At the harmonic transition-state theory on optB88-vdW//rev-vdW-DF2 level, SiH4* → SiH3* + H* on Rh(111) precovered with 7.0 Cl/nm² (A = 1.01 nm²) (remark: the same calculation in rev-vdW-DF2 missed its lab check on clean surfaces' barriers; an adsorbed state may be short-lived) shows a log10 of the reverse rate constant in s⁻¹ at 300 °C, per site at unit coverages of 12.7.